crystal & symmetry & system & theory & remark & substitution energy [eV] \\
\hline
ditungsten boride & I4/mcm & Re-on-W substitution, 1 in 16 & PBEsol & - & 0.12 \\
AlTi5Zn2 & I4/mmm & Nb-on-Ti substitution (next to 4 Al and 8 Ti), 1 in 20 & LDA & doubtful: it includes the strain energy of another functional's geometry & 0.13 \\
Ti2Mo3Si4 & P21/c & Bi substituting for Si (next to 4 Mo, 1 Si and 4 Ti), 1 in 16 & PBEsol & - & 3.35 \\
ordered In0.5Ga0.5Te & - & Zn-on-In substitution in a sheet, 1 in 9 & HSE06 & doubtful: it includes the strain energy of another functional's geometry & 0.83 \\
WSnS2Te2 & P1 & Se substituting for S (site 1 of 4), 1 in 8 & vdW-DF2 & doubtful: it includes the strain energy of another functional's geometry & 0.47 \\
Br2IZr & Amm2 & Se-on-I substitution, 1 in 8 & r²SCAN+D3(BJ)-ATM & - & -0.19 \\
Ca2Ru3CoB4 & P-4m2 & N substituting for B (next to 4 Ru), 1 in 16 & r²SCAN+rVV10 & - & 0.34 \\
Hf4FePt & P4/mcc & Os substituting for Fe, 1 in 4 & TM & doubtful: it includes the strain energy of another functional's geometry & -0.44 \\
A15 niobium-germanium & - & Ta-on-Nb substitution, 1 in 24 & r²SCAN+rVV10 & - & 0.16 \\
AlCu2GaTe4 & I-42m & Zn-on-Cu substitution, 1 in 8 & PBEsol & doubtful & -0.11 \\
CGaMo2 MAX phase & P63/mmc & Mn-on-Mo substitution, 1 in 16 & r2SCAN & - & -0.18 \\
cotunnite hafnia & Pnma & In-on-Hf substitution, 1 in 8 & PBEsol & - & 7.78 \\
AgAl2LiS4 & I-4 & P-on-S substitution, 1 in 16 & PET-OMat-S (machine-learned potential) & - & 2.29 \\
ilmenite zinc metastannate & - & W-on-Zn substitution, 1 in 8 & LDA & doubtful: it includes the strain energy of another functional's geometry & 1.91 \\
Al2Ca2Ga & C2/m & Li-on-Ga substitution, 1 in 6 & rMS-RPBEl & doubtful: it includes the strain energy of another functional's geometry & 1.14 \\
ordered Zr0.5Ti0.5N & P4mm & P-on-N substitution (site 3 of 6), 1 in 24 & r²SCAN+SOC & - & 4.39 \\
Cu10InLa & Pmmm & Pd-on-Cu substitution (site 3 of 5), 1 in 20 & HSE06 & doubtful: it includes the strain energy of another functional's geometry & -0.99 \\
AgMgSr2 & Fm-3m & Cd-on-Mg substitution, 1 in 8 & PBEsol & - & -0.65 \\
Cd2Pb5Se2Te5 & Cm & Br-on-Te substitution (site 2 of 5), 1 in 15 & r2SCAN & doubtful: it includes the strain energy of another functional's geometry & -0.49 \\
hexagonal gallium sesquisulfide & - & Li-on-Ga substitution (site 1 of 2), 1 in 12 & r²SCAN+SOC & doubtful: it includes the strain energy of another functional's geometry & 0.38 \\
Hf5N2Zr2 & C2/m & B-on-N substitution, 1 in 8 & PBEsol & doubtful: two programs disagree under PBEsol & 3.26 \\
Te2Zr3 & I4/mmm & I-on-Te substitution, 1 in 10 & HSE06+D3(BJ) & - & 0.39 \\
Al9CaSr2 & R-3m & Ba-on-Sr substitution, 1 in 8 & rev-vdW-DF2 & doubtful: it includes the strain energy of another functional's geometry & 0.20 \\
Ta2NbWC3 & R3m & Cr substituting for Nb, 1 in 4 & HSE06 & - & 2.20 \\